DFT results

## Ag2CO3 in Pm, No. 6
DFT (r2SCAN) results
total magnetic moment per atom: 0.00 μB per atom

## Lu5Sc2Ir2S2 in Imm2, No. 44
DFT (PBE) results
total magnetic moment per atom: 0.00 μB per atom

## CoCrCl4 in P21212, No. 18
r2SCAN+U+rVV10 results
total magnetic moment per atom: 0.00 μB per atom

## Sr5Mn2O9 in Imm2, No. 44
r2SCAN+U results
total magnetic moment per atom: 0.00 μB per atom

## O3-type NaCrO2
DFT (r2SCAN) results
total magnetic moment per atom: 0.00 μB per atom

## CoRhSi2 in P21
r2SCAN+rVV10 results
total magnetic moment per atom: 0.00 μB per atom

## AgPdF6 in P-1
DFT (PBE) results
total magnetic moment per atom: 0.00 μB per atom

## FeIr in P4/nmm, No. 129
DFT (r2SCAN) results
total magnetic moment per atom: 0.00 μB per atom

## HoCoIn5 in P4/mmm, No. 123
DFT (PBE) results
remark: 4f moments left out
total magnetic moment per atom: 0.00 μB per atom

## low-cristobalite AlPO4 in C2221
r2SCAN+U results
total magnetic moment per atom: 0.00 μB per atom

## Cs2PtHg in Cmcm, No. 63
DFT (r2SCAN) results
total magnetic moment per atom: 0.00 μB per atom

## K2CrCl4 in P21/c
r2SCAN+rVV10 results
remark: the magnetic order is undecided
total magnetic moment per atom: 0.57 μB per atom